First-principles data

Calculations on YFeSb2 (P4/nmm) with DFT-r2SCAN yield a mean imaginary dielectric constant ε₂ due to interband transitions at wavelengths of 800 to 2500 nm of 24.
Calculations on CaLa4Sn15 (P4/mmm) with DFT-r2SCAN yield a DOS at the Fermi level of 0.60 per eV per atom.
Calculations on Rb2Cd3(SO4)3(OH)2·2H2O (Cmc21) with DFT-r2SCAN yield a splitting of the top two valence bands of 0.00 eV.
Calculations on TmCuSn (P63/mmc) with DFT-r2SCAN yield a N(EF) with SOC of 0.29 per eV per atom.
With DFT-r2SCAN, we obtain for KHoCr2O8 (P-3m1) a basal-plane hole effective mass of 2.2 m_0 and a hole effective mass along the c axis of 33 m_0.
With DFT-r2SCAN, we obtain for LuAcS3 (Cmcm) a splitting of the top two valence bands of 0.16 eV.
Calculations on ZrPdPtZn (I-4m2) with DFT-r2SCAN yield a nearest-neighbour Pd–Zn distance of 2.81 angstrom, a nearest-neighbour Zr–Pd distance of 2.81 angstrom and a nearest-neighbour Zr–Pt distance of 2.81 angstrom.
With DFT-r2SCAN, we obtain for Li3Nd2HoS6 (C2/m) a splitting of the top two valence bands of 0.13 eV.